First-principles data

A pair made of B at the Al position and a missing N atom (B_Al–v_N) in wurtzite aluminium nitride [P63mc, No. 186] (Cs geometry, charge q = +1) was studied in PBEsol at r²SCAN's lattice, where its average B–N bond length over 3 bonds to the defect B equals 1.529 angstrom.